{"compound": "rock-salt CdSe (110)", "system": "8.0 Å thin film", "method": "RPBE", "remark": "doubtful: it includes the strain energy of another functional's geometry", "surface energy [J/m2]": 0.33}
{"compound": "magnesium cadmium mercury telluride MgCd3HgTe5", "space_group": "Imm2, orthorhombic", "system": "(100) face, 9.4 Å thin film", "method": "LDA", "remark": "doubtful: it includes the strain energy of another functional's geometry", "surface energy [J/m2]": 0.38}
{"compound": "zirconium titanium carbide ZrTiC", "space_group": "R3m, rhombohedral", "system": "(11-20) face, 8.0 Å thin film", "method": "PW91", "remark": "doubtful: it includes the strain energy of another functional's geometry", "surface energy [J/m2]": 2.63}
{"compound": "Pt2GeSi (010)", "space_group": "P2_1/m, monoclinic", "system": "3.7 Å thin film", "method": "PBE", "remark": "doubtful: it includes the strain energy of another functional's geometry", "surface energy [J/m2]": 0.84}
{"compound": "NaS2", "space_group": "I-42d", "system": "(110) surface, 3.4 Å film", "method": "optB88-vdW", "remark": "doubtful: it includes the strain energy of another functional's geometry", "surface energy [J/m2]": 0.42}
{"compound": "Sm2O2Te (101)", "space_group": "I4/mmm, tetragonal", "system": "3.8 Å thin film", "method": "PBEsol", "surface energy [J/m2]": 0.75}
{"compound": "In-Sn compound InSn2", "space_group": "P2_1, monoclinic", "system": "(100) face, 8.9 Å thin film", "method": "PBE", "surface energy [J/m2]": 0.30}
{"compound": "zirconium titanium oxide ZrTiO4", "space_group": "P2_1/m, monoclinic", "system": "(010) face, 7.2 Å thin film", "method": "PET-OMat-S (machine-learned potential)", "surface energy [J/m2]": 0.61}
{"compound": "rock-salt ThN (001)", "system": "12.8 Å thin film", "method": "r²SCAN", "surface energy [J/m2]": 1.30}
{"compound": "SiC (10-10)", "space_group": "P6_3/mmc, hexagonal", "system": "4.9 Å thin film", "method": "LDA", "remark": "doubtful: it includes the strain energy of another functional's geometry", "surface energy [J/m2]": 3.05, "lab value": "SiC (hexagonal, P63mc): mean surface energy = 3 J/m²"}
{"compound": "GeSiO4 (100)", "space_group": "Cmmm, orthorhombic", "system": "15.3 Å thin film", "method": "PBE", "surface energy [J/m2]": 1.01}
{"compound": "TlSbPBr (11-20)", "space_group": "R3m, rhombohedral", "system": "6.0 Å thin film", "method": "PBEsol", "surface energy [J/m2]": 0.35}